Fe9Se4S4 in I4/mmm, #139 by SevenNet-l3i5 (machine-learned potential) → energy of formation -0.27 eV per atom
InCaSrN in Cmcm, #63 by PBEsol → energy of formation -0.69 eV per atom
ordered ZrIrAl0.5Ga1.5 in Cm, #8 by SevenNet-l3i5 (machine-learned potential) → energy of formation -0.73 eV per atom
Ag12SiGeS2O16 in I-4m2 by r²SCAN → energy of formation -1.00 eV per atom
Sn2GeS2Se4 in C2/m, #12, 2D form, 1 layer by r2SCAN+D3(BJ) → energy of formation -0.31 eV per atom
HfTa2Al2 in P4/mbm by MACE-MPA-0 (machine-learned potential) → energy of formation -0.22 eV per atom
Cd4Mg2S4TeSe in Cm, #8 by r²SCAN → energy of formation -0.98 eV per atom
Zn2CdSTe2 in C222, #21 by rMS-RPBEl (remark: doubtful: it includes the strain energy of another functional's geometry) → energy of formation -0.30 eV per atom
GaInCd3O6 in R3m, #160 by HSE06 → energy of formation -1.34 eV per atom
ordered BaVNiAs0.5P1.5 in C2, #5 by PET-OMat-S (machine-learned potential) → energy of formation -0.83 eV per atom
Sc2MgGe2 in P4/mbm, #127 by N12 (remark: doubtful: it includes the strain energy of another functional's geometry) → energy of formation -0.74 eV per atom
PdV4Ta4 in Cm, #8 by PET-OMat-S (machine-learned potential) → energy of formation -0.05 eV per atom
ordered NbCu2Al0.25Ga0.75 in I4/mmm, #139 by PET-OMAD-S (machine-learned potential) → energy of formation -0.07 eV per atom
ordered K2.5Li0.5As in R-3m, #166 by optB86b-vdW → energy of formation -0.43 eV per atom
W2S2SeTe in Cm by rev-vdW-DF2 → energy of formation -0.61 eV per atom
NiHf2Si3 in Fmmm, #69 by PET-OMat-S (machine-learned potential) → energy of formation -0.65 eV per atom
Ga2AuCuSc2 in Pmc21, #26 by PET-MAD-S 1.6 (machine-learned potential) → energy of formation -0.69 eV per atom
ordered AlAs0.75P0.25 in Pm-3m, #221 by LDA → energy of formation -0.27 eV per atom
In3Hg2Ag3Te2Se6 in P1, #1 by r²SCAN → energy of formation -0.42 eV per atom
CdIn2SiAs4 in I-42m by r²SCAN → energy of formation -0.29 eV per atom
TaRh6Pt5 in Cmmm by r²SCAN → energy of formation -0.28 eV per atom
MoTiSi in Pnma, #62 by r2SCAN+D3(BJ)-ATM (remark: doubtful: it includes the strain energy of another functional's geometry) → energy of formation -0.67 eV per atom
Zr3AlO in Cmcm by LDA (remark: doubtful: it includes the strain energy of another functional's geometry) → energy of formation -1.49 eV per atom
Al8Pt6Si in R-3, #148 by HSE06 → energy of formation -1.09 eV per atom